Relaxed structures from a DFT study of Mo substituting for Si at the coincidence interface of Si-terminated CoSi2(111) with Ta-terminated WC-type TaN(0001)

They can include metastable forms and reference structures, such as a clean host or a free molecule. Learned potentials proposed many of the starting structures, and made any amorphous part.

A periodic cell (Co35MoN36Si69Ta48), relaxed in r2SCAN with the first 45 atoms held:
189
Lattice="9.3964 3.255 0 -7.5171 6.51 0 -0.1639 0.9145 26.5371" pbc="T T T"
Si 1.687 0.742 0.128
Si -0.131 4.011 0.103
Si 3.576 4.045 0.129
Si 7.318 3.988 0.099
Si -3.946 4.058 0.101
Si -2.024 7.272 0.135
Si 1.707 7.274 0.096
N 1.868 2.199 21.622
N -0.972 2.737 21.575
N 6.531 3.838 21.599
N 3.727 4.382 21.619
N 0.939 4.903 21.608
N -1.88 5.462 21.583
N -4.708 6.033 21.604
N 5.61 6.568 21.572
N -2.832 8.194 21.626
N 2.803 7.103 21.67
N -0.011 7.632 21.677
N 1.852 9.805 21.669
Ta 0.573 3.221 23.025
Ta 5.259 4.99 23.018
Ta -3.072 6.56 23.031
Ta -2.212 3.837 23.082
Ta 8.086 4.396 23.073
Ta 2.438 5.461 23.113
Ta -0.325 5.97 23.085
Ta -5.94 7.055 23.11
Ta 4.397 7.661 23.074
Ta -1.253 8.77 23.114
Ta 3.425 2.756 23.169
Ta 1.547 8.18 23.328
Si 5.187 3.729 25.204
Si 1.699 3.808 25.207
Si 3.328 7.011 25.234
Si -0.369 7.232 25.238
Si -4.138 7.261 25.209
Si 1.672 10.322 25.232
Si -2.219 3.852 25.54
Co -0.35 2.758 25.626
Co -2.204 6.015 25.647
Co 5.301 6.028 25.629
Co -5.937 5.936 25.697
Co 1.456 6.027 25.702
Co -0.284 9.345 25.703
Co 3.421 2.764 26.134
Si -0.163 1.892 1.58
Si -5.79 5.144 1.589
Si -2.021 5.158 1.583
Si 1.715 5.158 1.594
Si 5.475 5.162 1.576
Si -0.148 8.418 1.594
Si 3.613 1.916 1.795
Co -3.897 4.078 2.349
Co 1.695 0.803 2.378
Co -0.157 4.074 2.358
Co 3.606 4.115 2.392
Co 7.355 4.09 2.353
Co -1.993 7.321 2.396
Co 1.73 7.337 2.358
Si -3.903 6.249 3.15
Si -2.026 3.006 3.177
Si 1.718 3.004 3.167
Si 5.501 3.016 3.193
Si -0.125 6.247 3.186
Si 3.617 6.281 3.153
Si 1.7 9.508 3.178
Si 1.732 0.884 4.686
Si -3.877 4.136 4.668
Si 3.625 4.127 4.697
Si -0.138 4.158 4.679
Si 7.379 4.158 4.672
Si -1.995 7.415 4.704
Si 1.74 7.405 4.678
Co -3.875 6.327 5.435
Co 3.635 6.304 5.435
Co -1.999 3.072 5.492
Co 1.726 3.051 5.458
Co 5.53 3.082 5.509
Co -0.127 6.341 5.496
Co 1.716 9.593 5.481
Si -5.765 5.237 6.115
Si 3.632 1.997 6.197
Si 1.758 5.232 6.197
Si -2.002 5.257 6.25
Si -0.132 1.996 6.306
Si 5.517 5.248 6.274
Si -0.133 8.51 6.309
Si -1.996 3.093 7.743
Si 1.741 3.114 7.736
Si 3.687 6.335 7.709
Si -3.79 6.428 7.719
Si 5.571 3.151 7.818
Si -0.149 6.389 7.784
Si 1.751 9.662 7.754
Co -5.685 5.296 8.368
Co 3.676 2.107 8.493
Co 1.776 5.266 8.503
Co -1.983 5.31 8.552
Co 5.532 5.335 8.648
Co -0.116 2.039 8.697
Co -0.071 8.575 8.734
Si 1.858 7.434 8.998
Si -5.712 7.461 9.055
Si -3.938 4.328 9.336
Si 7.382 4.235 9.414
Si -0.031 4.297 9.353
Si 3.623 4.27 9.356
Si -2.055 7.452 9.396
Mo -1.974 3.313 10.376
Si -5.832 5.386 10.623
Si 3.456 2.128 10.717
Si 1.625 5.484 10.794
Si -0.504 8.807 10.931
Si 5.269 5.426 10.955
Co 1.52 7.798 11.118
Co 1.4 1.117 11.224
Co -2.325 7.61 11.827
Co -4.116 4.292 11.897
Co 3.412 4.49 11.863
Co 7.035 4.315 12.002
Si -2.077 5.35 12.029
Si -0.463 2.331 12.121
Si 1.78 3.09 12.246
Si 5.145 3.246 12.241
Co 0.031 4.575 12.222
Si -4.417 6.596 12.183
Si 3.204 6.754 12.236
Si -0.099 6.866 12.223
Si 1.629 9.707 12.23
Ta 3.442 2.725 14.303
Ta -2.23 3.786 14.258
Ta 5.282 4.932 14.268
Ta 2.433 5.381 14.32
Ta -5.993 7.099 14.291
Ta 1.549 8.082 14.293
Ta -1.239 8.647 14.309
Ta 8.105 4.328 14.382
Ta -3.144 6.498 14.364
Ta 4.374 7.631 14.37
Ta 0.553 3.234 14.473
Ta -0.374 5.904 14.471
N 1.866 2.175 15.823
N -0.993 2.704 15.844
N 6.526 3.805 15.787
N 3.721 4.346 15.775
N -1.934 5.402 15.848
N -4.734 6.001 15.807
N 5.6 6.527 15.794
N 2.788 7.041 15.793
N -0.016 7.594 15.826
N -2.821 8.145 15.8
N 1.859 9.752 15.8
N 0.905 4.879 15.875
Ta 3.425 2.725 17.249
Ta 5.293 4.894 17.233
Ta 0.6 3.261 17.293
Ta -2.232 3.804 17.255
Ta 8.111 4.343 17.266
Ta 2.48 5.439 17.265
Ta -0.341 5.982 17.296
Ta -3.162 6.526 17.265
Ta -5.977 7.063 17.258
Ta 4.351 7.609 17.258
Ta 1.542 8.149 17.266
Ta -1.277 8.693 17.255
N 1.863 2.185 18.718
N -0.974 2.726 18.716
N 6.546 3.815 18.705
N 3.732 4.36 18.707
N 0.922 4.905 18.728
N -1.906 5.444 18.717
N -4.726 5.993 18.712
N 5.606 6.533 18.701
N 2.79 7.078 18.727
N -0.019 7.622 18.733
N -2.841 8.166 18.712
N 1.854 9.778 18.725
Ta 5.296 4.912 20.149
Ta 3.425 2.744 20.182
Ta 0.608 3.28 20.166
Ta -2.217 3.827 20.155
Ta 8.115 4.361 20.173
Ta 2.487 5.459 20.185
Ta -0.326 5.999 20.185
Ta -3.153 6.546 20.161
Ta -5.976 7.082 20.183
Ta 4.357 7.635 20.171
Ta 1.544 8.169 20.228
Ta -1.274 8.709 20.183

A periodic cell (Co35MoN36Si69Ta48), relaxed in r2SCAN with the first 45 atoms held:
189
Lattice="9.3964 3.255 0 -7.5171 6.51 0 -0.1639 0.9145 26.5371" pbc="T T T"
Si 1.687 0.742 0.128
Si -0.131 4.011 0.103
Si 3.576 4.045 0.129
Si 7.318 3.988 0.099
Si -3.946 4.058 0.101
Si -2.024 7.272 0.135
Si 1.707 7.274 0.096
N 1.868 2.199 21.622
N -0.972 2.737 21.575
N 6.531 3.838 21.599
N 3.727 4.382 21.619
N 0.939 4.903 21.608
N -1.88 5.462 21.583
N -4.708 6.033 21.604
N 5.61 6.568 21.572
N -2.832 8.194 21.626
N 2.803 7.103 21.67
N -0.011 7.632 21.677
N 1.852 9.805 21.669
Ta 0.573 3.221 23.025
Ta 5.259 4.99 23.018
Ta -3.072 6.56 23.031
Ta -2.212 3.837 23.082
Ta 8.086 4.396 23.073
Ta 2.438 5.461 23.113
Ta -0.325 5.97 23.085
Ta -5.94 7.055 23.11
Ta 4.397 7.661 23.074
Ta -1.253 8.77 23.114
Ta 3.425 2.756 23.169
Ta 1.547 8.18 23.328
Si 5.187 3.729 25.204
Si 1.699 3.808 25.207
Si 3.328 7.011 25.234
Si -0.369 7.232 25.238
Si -4.138 7.261 25.209
Si 1.672 10.322 25.232
Si -2.219 3.852 25.54
Co -0.35 2.758 25.626
Co -2.204 6.015 25.647
Co 5.301 6.028 25.629
Co -5.937 5.936 25.697
Co 1.456 6.027 25.702
Co -0.284 9.345 25.703
Co 3.421 2.764 26.134
Si -0.149 1.873 1.571
Si -5.783 5.131 1.58
Si -2.015 5.139 1.573
Si 1.726 5.144 1.581
Si 5.485 5.152 1.567
Si -0.143 8.399 1.582
Si 3.629 1.899 1.789
Co -0.142 4.049 2.342
Co -3.894 4.067 2.339
Co 7.37 4.068 2.335
Co 1.735 7.316 2.341
Co 1.714 0.787 2.372
Co 3.618 4.107 2.377
Co -1.985 7.294 2.383
Si -2.019 2.983 3.134
Si 1.739 2.984 3.143
Si 5.509 2.99 3.147
Si -0.113 6.217 3.143
Si 1.718 9.483 3.138
Si -3.889 6.23 3.162
Si 3.624 6.27 3.151
Si -3.867 4.111 4.649
Si 7.408 4.105 4.646
Si 1.784 0.851 4.673
Si -0.107 4.101 4.657
Si 3.659 4.134 4.674
Si -1.988 7.36 4.68
Si 1.767 7.367 4.654
Co -1.999 3.027 5.424
Co 1.801 3.025 5.428
Co 5.531 3.029 5.431
Co -0.104 6.279 5.431
Co 3.654 6.319 5.44
Co 1.785 9.54 5.422
Co -3.857 6.274 5.46
Si -0.103 1.962 6.129
Si 3.67 1.955 6.227
Si -1.964 5.196 6.216
Si 1.78 5.205 6.164
Si 5.524 5.204 6.187
Si -0.099 8.461 6.17
Si -5.739 5.221 6.252
Si -2.03 3.09 7.704
Si 1.83 3.094 7.71
Si 5.542 3.07 7.707
Si -3.83 6.337 7.699
Si -0.086 6.32 7.716
Si 3.672 6.369 7.704
Si 1.803 9.631 7.683
Co -0.108 2.075 8.418
Co -1.929 5.217 8.52
Co 5.471 5.221 8.51
Co 1.827 5.252 8.46
Co -0.063 8.552 8.478
Co 3.737 1.965 8.579
Co -5.701 5.282 8.591
Si 1.789 0.953 9.065
Si 1.813 7.444 9.056
Si 7.404 4.233 9.183
Si -3.825 4.036 9.308
Si 3.62 4.114 9.303
Si -1.783 7.45 9.328
Si -0.031 4.259 9.36
Mo -3.576 6.194 10.329
Si -0.075 2.004 10.581
Si 1.929 5.55 10.667
Si -0.068 8.759 10.739
Si 5.344 5.247 10.756
Si 3.685 2.069 10.889
Co -5.883 7.249 11.246
Co 2.156 7.899 11.213
Co 7.279 4.469 11.538
Co 3.411 4.196 11.864
Co -1.76 7.604 11.861
Co 0.449 4.506 11.979
Co -3.486 3.716 12.122
Si -1.831 5.351 12.059
Si 5.466 3.239 12.213
Si -5.083 5.487 12.209
Si 3.637 6.445 12.232
Si 0.451 6.875 12.189
Si 1.755 2.644 12.292
Si 1.645 9.829 12.261
Si -1.223 3.026 12.37
Ta 3.433 2.736 14.331
Ta 5.284 4.896 14.259
Ta 2.437 5.398 14.338
Ta -3.156 6.505 14.288
Ta -5.972 7.097 14.269
Ta 1.561 8.122 14.338
Ta 0.531 3.287 14.443
Ta 8.09 4.358 14.374
Ta -0.376 5.968 14.369
Ta -1.258 8.656 14.376
Ta -2.283 3.839 14.472
Ta 4.343 7.591 14.464
N 1.855 2.192 15.805
N 6.523 3.808 15.807
N 3.721 4.358 15.793
N -4.741 6.004 15.813
N 2.773 7.044 15.843
N -0.008 7.604 15.831
N -2.836 8.148 15.806
N 1.847 9.784 15.798
N -0.991 2.73 15.876
N 0.89 4.898 15.857
N -1.94 5.465 15.856
N 5.598 6.516 15.865
Ta 3.415 2.733 17.256
Ta 0.594 3.274 17.291
Ta -2.23 3.821 17.302
Ta 8.111 4.357 17.274
Ta 5.289 4.899 17.257
Ta 2.472 5.444 17.274
Ta -0.345 5.994 17.284
Ta -3.169 6.544 17.262
Ta -5.984 7.078 17.257
Ta 4.346 7.62 17.29
Ta 1.536 8.16 17.281
Ta -1.282 8.701 17.271
N 1.858 2.192 18.721
N -0.971 2.732 18.729
N 6.546 3.821 18.715
N 3.727 4.365 18.716
N 0.914 4.913 18.727
N -1.906 5.461 18.724
N -4.73 6.004 18.718
N 5.601 6.538 18.724
N 2.783 7.084 18.741
N -0.021 7.626 18.738
N -2.847 8.172 18.719
N 1.851 9.788 18.731
Ta 3.422 2.747 20.185
Ta 0.607 3.285 20.168
Ta -2.218 3.833 20.166
Ta 8.114 4.364 20.178
Ta 5.294 4.915 20.158
Ta 2.484 5.462 20.189
Ta -0.327 6.004 20.186
Ta -3.155 6.552 20.165
Ta -5.978 7.087 20.185
Ta 4.354 7.64 20.181
Ta 1.542 8.173 20.233
Ta -1.275 8.712 20.188

A periodic cell (Co35N36Si70Ta48), relaxed in r2SCAN with the first 45 atoms held:
189
Lattice="9.3964 3.255 0 -7.5171 6.51 0 -0.1639 0.9145 26.5371" pbc="T T T"
Si 1.687 0.742 0.128
Si -0.131 4.011 0.103
Si 3.576 4.045 0.129
Si 7.318 3.988 0.099
Si -3.946 4.058 0.101
Si -2.024 7.272 0.135
Si 1.707 7.274 0.096
N 1.868 2.199 21.622
N -0.972 2.737 21.575
N 6.531 3.838 21.599
N 3.727 4.382 21.619
N 0.939 4.903 21.608
N -1.88 5.462 21.583
N -4.708 6.033 21.604
N 5.61 6.568 21.572
N -2.832 8.194 21.626
N 2.803 7.103 21.67
N -0.011 7.632 21.677
N 1.852 9.805 21.669
Ta 0.573 3.221 23.025
Ta 5.259 4.99 23.018
Ta -3.072 6.56 23.031
Ta -2.212 3.837 23.082
Ta 8.086 4.396 23.073
Ta 2.438 5.461 23.113
Ta -0.325 5.97 23.085
Ta -5.94 7.055 23.11
Ta 4.397 7.661 23.074
Ta -1.253 8.77 23.114
Ta 3.425 2.756 23.169
Ta 1.547 8.18 23.328
Si 5.187 3.729 25.204
Si 1.699 3.808 25.207
Si 3.328 7.011 25.234
Si -0.369 7.232 25.238
Si -4.138 7.261 25.209
Si 1.672 10.322 25.232
Si -2.219 3.852 25.54
Co -0.35 2.758 25.626
Co -2.204 6.015 25.647
Co 5.301 6.028 25.629
Co -5.937 5.936 25.697
Co 1.456 6.027 25.702
Co -0.284 9.345 25.703
Co 3.421 2.764 26.134
Si -0.179 1.903 1.568
Si -5.814 5.154 1.584
Si -2.046 5.168 1.576
Si 1.693 5.171 1.581
Si 5.458 5.181 1.566
Si -0.171 8.43 1.585
Si 3.59 1.935 1.786
Co -3.926 4.096 2.342
Co -0.182 4.084 2.341
Co 7.339 4.11 2.338
Co 1.697 7.344 2.345
Co 1.677 0.818 2.365
Co 3.583 4.144 2.374
Co -2.021 7.333 2.378
Si 1.695 3.025 3.121
Si 5.473 3.035 3.13
Si 1.678 9.519 3.131
Si -2.06 3.03 3.16
Si -3.931 6.268 3.153
Si -0.159 6.256 3.155
Si 3.585 6.308 3.152
Si 7.342 4.198 4.65
Si 1.704 0.917 4.664
Si -3.941 4.184 4.658
Si -0.195 4.17 4.652
Si 3.578 4.207 4.669
Si -2.066 7.436 4.674
Si 1.681 7.424 4.66
Co 1.7 3.103 5.391
Co 5.465 3.128 5.402
Co -3.94 6.353 5.443
Co 3.576 6.387 5.442
Co 1.703 9.61 5.407
Co -2.075 3.129 5.475
Co -0.209 6.334 5.454
Si -0.179 2.032 6.135
Si -0.186 8.531 6.14
Si 3.585 2.046 6.155
Si -5.824 5.295 6.231
Si 1.694 5.281 6.155
Si 5.448 5.302 6.212
Si -2.079 5.292 6.275
Si 1.701 3.204 7.671
Si 5.462 3.211 7.677
Si 3.555 6.438 7.711
Si -3.948 6.459 7.696
Si 1.676 9.722 7.672
Si -2.121 3.226 7.783
Si -0.232 6.399 7.752
Co -0.212 2.172 8.431
Co 3.614 2.163 8.445
Co -0.198 8.633 8.414
Co 1.694 5.333 8.451
Co -5.839 5.372 8.55
Co -2.151 5.396 8.649
Co 5.397 5.351 8.555
Si 1.71 1.068 8.972
Si 1.677 7.522 9.056
Si -3.987 4.223 9.245
Si 7.325 4.288 9.191
Si -2.022 7.578 9.242
Si 3.55 4.253 9.31
Si -0.18 4.336 9.393
Si -0.057 2.05 10.611
Si 3.641 2.051 10.714
Si 1.84 5.519 10.671
Si -0.121 8.67 10.659
Si 5.424 5.356 10.822
Si -3.517 5.998 10.873
Co -5.732 7.207 11.128
Co 2.04 7.802 11.229
Co 7.303 4.296 11.505
Co -1.922 7.514 11.623
Co 3.422 4.181 11.833
Co 0.354 4.382 11.922
Si 5.412 3.163 12.141
Co -3.622 3.997 12.175
Si 3.597 6.391 12.23
Si 0.298 6.826 12.172
Si 1.684 9.792 12.209
Si 1.804 2.609 12.262
Si -1.451 2.942 12.324
Si -1.717 5.339 12.312
Si -5.463 5.425 12.278
Ta 5.313 4.879 14.23
Ta 3.46 2.704 14.317
Ta 2.463 5.353 14.34
Ta -3.14 6.487 14.316
Ta -5.958 7.084 14.288
Ta 1.581 8.082 14.291
Ta -1.249 8.628 14.342
Ta 0.552 3.25 14.419
Ta 8.107 4.323 14.351
Ta -0.305 5.924 14.448
Ta -2.243 3.821 14.495
Ta 4.376 7.585 14.487
N 1.874 2.176 15.803
N 6.541 3.784 15.788
N 3.751 4.335 15.785
N -4.721 5.986 15.832
N 2.792 7.024 15.832
N 0.016 7.589 15.833
N -2.812 8.129 15.809
N 1.868 9.755 15.787
N -0.968 2.7 15.872
N 0.918 4.861 15.879
N -1.916 5.446 15.875
N 5.62 6.492 15.87
Ta 3.433 2.717 17.253
Ta 0.61 3.254 17.291
Ta -2.214 3.801 17.308
Ta 8.126 4.336 17.267
Ta 5.306 4.88 17.251
Ta 2.49 5.427 17.275
Ta -0.326 5.978 17.301
Ta -3.152 6.527 17.272
Ta -5.969 7.061 17.259
Ta 4.361 7.602 17.296
Ta 1.552 8.144 17.274
Ta -1.264 8.686 17.263
N 1.869 2.181 18.721
N -0.959 2.718 18.729
N 6.557 3.809 18.712
N 3.74 4.352 18.715
N 0.929 4.899 18.732
N -1.895 5.449 18.731
N -4.72 5.992 18.722
N 5.612 6.524 18.725
N 2.794 7.072 18.74
N -0.01 7.618 18.739
N -2.834 8.162 18.718
N 1.861 9.776 18.729
Ta 3.428 2.741 20.184
Ta 0.613 3.278 20.169
Ta -2.212 3.826 20.168
Ta 8.12 4.357 20.177
Ta 5.3 4.908 20.157
Ta 2.49 5.456 20.19
Ta -0.321 5.998 20.189
Ta -3.149 6.546 20.167
Ta -5.973 7.081 20.186
Ta 4.359 7.633 20.182
Ta 1.548 8.167 20.232
Ta -1.269 8.707 20.187

A periodic cell (Co35MoN36Si69Ta48), relaxed in r2SCAN with the first 45 atoms held:
189
Lattice="9.3964 3.255 0 -7.5171 6.51 0 -0.1639 0.9145 26.5371" pbc="T T T"
Si 1.687 0.742 0.128
Si -0.131 4.011 0.103
Si 3.576 4.045 0.129
Si 7.318 3.988 0.099
Si -3.946 4.058 0.101
Si -2.024 7.272 0.135
Si 1.707 7.274 0.096
N 1.868 2.199 21.622
N -0.972 2.737 21.575
N 6.531 3.838 21.599
N 3.727 4.382 21.619
N 0.939 4.903 21.608
N -1.88 5.462 21.583
N -4.708 6.033 21.604
N 5.61 6.568 21.572
N -2.832 8.194 21.626
N 2.803 7.103 21.67
N -0.011 7.632 21.677
N 1.852 9.805 21.669
Ta 0.573 3.221 23.025
Ta 5.259 4.99 23.018
Ta -3.072 6.56 23.031
Ta -2.212 3.837 23.082
Ta 8.086 4.396 23.073
Ta 2.438 5.461 23.113
Ta -0.325 5.97 23.085
Ta -5.94 7.055 23.11
Ta 4.397 7.661 23.074
Ta -1.253 8.77 23.114
Ta 3.425 2.756 23.169
Ta 1.547 8.18 23.328
Si 5.187 3.729 25.204
Si 1.699 3.808 25.207
Si 3.328 7.011 25.234
Si -0.369 7.232 25.238
Si -4.138 7.261 25.209
Si 1.672 10.322 25.232
Si -2.219 3.852 25.54
Co -0.35 2.758 25.626
Co -2.204 6.015 25.647
Co 5.301 6.028 25.629
Co -5.937 5.936 25.697
Co 1.456 6.027 25.702
Co -0.284 9.345 25.703
Co 3.421 2.764 26.134
Si -0.175 1.859 1.575
Si -5.81 5.115 1.585
Si -2.04 5.126 1.584
Si 1.699 5.127 1.587
Si 5.46 5.136 1.574
Si -0.165 8.388 1.589
Si 3.589 1.875 1.792
Co -3.922 4.045 2.347
Co -0.173 4.033 2.349
Co 7.34 4.056 2.347
Co 1.677 0.764 2.379
Co 3.587 4.083 2.381
Co -2.015 7.281 2.388
Co 1.706 7.296 2.35
Si -2.052 2.967 3.165
Si 1.699 2.961 3.156
Si 5.475 2.972 3.155
Si -3.925 6.207 3.165
Si -0.149 6.195 3.165
Si 3.591 6.244 3.152
Si 1.681 9.461 3.158
Si 1.711 0.806 4.685
Si -3.926 4.069 4.666
Si -0.175 4.066 4.669
Si 3.583 4.069 4.685
Si 7.343 4.088 4.669
Si -2.046 7.328 4.693
Si 1.698 7.32 4.67
Co 1.704 2.979 5.442
Co 5.47 2.998 5.443
Co 3.586 6.239 5.436
Co 1.697 9.501 5.442
Co -2.053 3.008 5.474
Co -3.914 6.239 5.458
Co -0.179 6.233 5.463
Si -0.177 1.907 6.21
Si 3.593 1.91 6.214
Si 1.708 5.154 6.21
Si 5.467 5.17 6.232
Si -0.176 8.417 6.209
Si 3.584 8.413 6.164
Si -2.046 5.166 6.293
Si 1.706 3.004 7.729
Si 5.47 3.046 7.727
Si 3.58 6.233 7.722
Si -3.878 6.288 7.742
Si 1.699 9.526 7.729
Si -2.081 3.043 7.764
Si -0.184 6.249 7.753
Co 3.646 8.409 8.444
Co -0.209 1.965 8.534
Co 3.623 1.966 8.529
Co 1.702 5.152 8.521
Co -0.204 8.437 8.512
Co 5.45 5.198 8.569
Co -2.042 5.201 8.698
Si -5.802 7.343 9.108
Si 1.722 7.355 9.142
Si 3.572 4.117 9.343
Si 7.329 4.102 9.287
Si -3.9 4.092 9.382
Si -0.16 4.123 9.397
Si -2.066 7.377 9.38
Si 3.643 8.432 10.685
Si -0.221 8.499 10.748
Si -0.192 1.947 10.773
Si 3.549 1.972 10.781
Si 1.715 5.224 10.782
Si 5.422 5.197 10.834
Mo -2.035 5.236 11.103
Co -5.861 7.355 11.314
Co 1.759 7.469 11.358
Co 7.269 4.036 11.684
Co 3.513 4.194 11.815
Co -3.868 4.015 11.892
Co -0.077 4.234 11.918
Co -2.165 7.414 11.896
Si 1.73 2.87 12.242
Si 5.332 3.084 12.177
Si 3.53 6.407 12.199
Si 0.007 6.593 12.172
Si 1.768 9.588 12.226
Si -1.908 2.831 12.253
Si -4.248 6.276 12.278
Ta 5.317 4.935 14.163
Ta 3.455 2.756 14.282
Ta 8.119 4.357 14.332
Ta 2.458 5.41 14.317
Ta -5.959 7.103 14.271
Ta 1.551 8.088 14.322
Ta -1.212 8.674 14.35
Ta 0.545 3.279 14.429
Ta -2.226 3.893 14.421
Ta -3.089 6.553 14.443
Ta 4.381 7.65 14.369
Ta -0.38 5.938 14.455
N 3.744 4.368 15.745
N 1.873 2.207 15.793
N 6.551 3.832 15.77
N -4.717 6.015 15.822
N 5.602 6.548 15.808
N 2.805 7.057 15.804
N -2.812 8.181 15.837
N 1.865 9.779 15.78
N -0.986 2.73 15.852
N 0.916 4.893 15.877
N -1.912 5.46 15.92
N -0.002 7.611 15.853
Ta 3.432 2.747 17.246
Ta 5.302 4.914 17.221
Ta -5.972 7.085 17.25
Ta 0.609 3.277 17.283
Ta -2.221 3.822 17.289
Ta 8.122 4.364 17.255
Ta 2.49 5.454 17.26
Ta -0.325 5.999 17.309
Ta -3.157 6.553 17.295
Ta 4.357 7.627 17.264
Ta 1.552 8.168 17.271
Ta -1.266 8.718 17.268
N 1.868 2.198 18.715
N -0.963 2.735 18.721
N 6.554 3.833 18.704
N 3.739 4.373 18.704
N 0.93 4.916 18.729
N -1.896 5.46 18.735
N -4.726 6.006 18.719
N 5.609 6.542 18.707
N 2.796 7.089 18.73
N -0.01 7.637 18.741
N -2.837 8.185 18.724
N 1.86 9.793 18.724
Ta 5.299 4.919 20.148
Ta 3.427 2.752 20.181
Ta 0.612 3.287 20.165
Ta -2.213 3.834 20.163
Ta 8.119 4.367 20.171
Ta 2.49 5.465 20.184
Ta -0.321 6.007 20.19
Ta -3.15 6.555 20.169
Ta -5.974 7.09 20.182
Ta 4.359 7.641 20.173
Ta 1.548 8.176 20.229
Ta -1.27 8.718 20.187

A periodic cell (Co35MoN36Si69Ta48), relaxed in r2SCAN with the first 45 atoms held:
189
Lattice="9.3964 3.255 0 -7.5171 6.51 0 -0.1639 0.9145 26.5371" pbc="T T T"
Si 1.687 0.742 0.128
Si -0.131 4.011 0.103
Si 3.576 4.045 0.129
Si 7.318 3.988 0.099
Si -3.946 4.058 0.101
Si -2.024 7.272 0.135
Si 1.707 7.274 0.096
N 1.868 2.199 21.622
N -0.972 2.737 21.575
N 6.531 3.838 21.599
N 3.727 4.382 21.619
N 0.939 4.903 21.608
N -1.88 5.462 21.583
N -4.708 6.033 21.604
N 5.61 6.568 21.572
N -2.832 8.194 21.626
N 2.803 7.103 21.67
N -0.011 7.632 21.677
N 1.852 9.805 21.669
Ta 0.573 3.221 23.025
Ta 5.259 4.99 23.018
Ta -3.072 6.56 23.031
Ta -2.212 3.837 23.082
Ta 8.086 4.396 23.073
Ta 2.438 5.461 23.113
Ta -0.325 5.97 23.085
Ta -5.94 7.055 23.11
Ta 4.397 7.661 23.074
Ta -1.253 8.77 23.114
Ta 3.425 2.756 23.169
Ta 1.547 8.18 23.328
Si 5.187 3.729 25.204
Si 1.699 3.808 25.207
Si 3.328 7.011 25.234
Si -0.369 7.232 25.238
Si -4.138 7.261 25.209
Si 1.672 10.322 25.232
Si -2.219 3.852 25.54
Co -0.35 2.758 25.626
Co -2.204 6.015 25.647
Co 5.301 6.028 25.629
Co -5.937 5.936 25.697
Co 1.456 6.027 25.702
Co -0.284 9.345 25.703
Co 3.421 2.764 26.134
Si -0.087 1.872 1.584
Si -5.716 5.131 1.595
Si -1.946 5.131 1.584
Si 1.789 5.143 1.595
Si 5.553 5.143 1.584
Si -0.076 8.395 1.591
Si 3.719 1.899 1.798
Co 1.795 0.792 2.38
Co -0.063 4.041 2.357
Co -3.815 4.056 2.356
Co 3.691 4.103 2.397
Co 7.45 4.056 2.354
Co -1.901 7.284 2.396
Co 1.816 7.316 2.362
Si -1.926 2.97 3.17
Si 1.831 2.977 3.191
Si 5.599 2.98 3.171
Si -3.802 6.222 3.169
Si -0.021 6.206 3.169
Si 3.715 6.263 3.179
Si 1.815 9.48 3.18
Si -3.702 4.09 4.678
Si 0.056 4.079 4.684
Si 3.807 4.11 4.71
Si 7.575 4.093 4.678
Si -1.81 7.341 4.698
Si -5.579 7.352 4.696
Si 1.927 7.356 4.686
Co -1.808 3.007 5.471
Co 1.95 3.005 5.503
Co 5.701 3.008 5.46
Co 0.08 6.246 5.462
Co -3.684 6.268 5.461
Co 3.817 6.295 5.48
Co 1.959 9.531 5.486
Si -1.786 5.181 6.247
Si 5.705 5.185 6.204
Si 0.082 8.429 6.2
Si 0.084 1.939 6.265
Si 3.841 1.946 6.266
Si -5.55 5.195 6.273
Si 1.97 5.184 6.255
Si 5.802 3.019 7.741
Si -3.617 6.347 7.686
Si -1.701 3.075 7.759
Si 2.064 3.066 7.804
Si 0.179 6.246 7.752
Si 3.907 6.336 7.772
Si 2.1 9.566 7.78
Co -1.706 5.236 8.546
Co 5.78 5.211 8.51
Co 0.242 8.427 8.506
Co 0.187 1.999 8.635
Co 3.968 1.968 8.618
Co -5.396 5.248 8.635
Co 2.08 5.228 8.584
Si 7.665 4.106 9.08
Si -3.543 4.02 9.323
Si -5.457 7.444 9.336
Si 2.132 7.409 9.339
Si -1.529 7.463 9.345
Si 3.956 4.134 9.362
Si 0.155 4.216 9.408
Mo -3.363 6.248 10.281
Si 2.121 5.283 10.834
Si 5.894 5.277 10.796
Si 0.287 8.571 10.784
Si 0.406 2.104 10.872
Si 4.103 2.117 10.946
Si -5.398 5.243 11.008
Co 7.895 4.244 11.262
Co 2.229 7.48 11.75
Co 4.008 4.171 11.837
Co -5.257 7.468 11.776
Co 0.286 4.351 11.886
Co -3.532 4.042 12.011
Co -1.597 7.654 11.983
Si -1.783 5.397 12.108
Si -1.483 2.914 12.246
Si 3.995 6.267 12.191
Si 0.381 6.578 12.181
Si 2.075 3.148 12.264
Si 6.123 3.36 12.275
Si 2.092 9.706 12.255
Ta 2.371 5.428 14.17
Ta 3.404 2.701 14.342
Ta 8.029 4.342 14.28
Ta 5.219 4.914 14.283
Ta -3.233 6.523 14.25
Ta 4.27 7.684 14.329
Ta 1.466 8.134 14.336
Ta 0.495 3.277 14.376
Ta -2.33 3.847 14.41
Ta -0.453 5.957 14.413
Ta -6.017 7.115 14.373
Ta -1.332 8.632 14.444
N 3.682 4.372 15.749
N 1.812 2.214 15.817
N -1.036 2.724 15.819
N 6.487 3.822 15.795
N 0.859 4.887 15.809
N -1.992 5.459 15.847
N -4.782 6.009 15.814
N 5.53 6.55 15.811
N 2.726 7.068 15.77
N -2.897 8.142 15.839
N 1.792 9.782 15.796
N -0.069 7.601 15.864
Ta 5.252 4.915 17.237
Ta 2.44 5.452 17.227
Ta 3.378 2.744 17.256
Ta 0.561 3.278 17.264
Ta -2.268 3.822 17.269
Ta 8.072 4.363 17.25
Ta -0.377 5.991 17.283
Ta -3.207 6.541 17.261
Ta -6.023 7.083 17.265
Ta 4.308 7.625 17.25
Ta 1.498 8.162 17.272
Ta -1.319 8.708 17.285
N 1.831 2.2 18.718
N -0.996 2.736 18.709
N 6.522 3.831 18.709
N 3.699 4.375 18.701
N 0.896 4.914 18.708
N -1.932 5.458 18.716
N -4.756 6 18.711
N 5.574 6.544 18.705
N 2.762 7.084 18.718
N -0.044 7.627 18.739
N -2.875 8.174 18.72
N 1.823 9.79 18.725
Ta 5.28 4.919 20.15
Ta 3.408 2.751 20.182
Ta 0.593 3.288 20.158
Ta -2.231 3.834 20.155
Ta 8.101 4.368 20.17
Ta 2.471 5.465 20.175
Ta -0.339 6.003 20.181
Ta -3.168 6.552 20.162
Ta -5.992 7.088 20.183
Ta 4.341 7.639 20.17
Ta 1.531 8.174 20.227
Ta -1.288 8.715 20.188
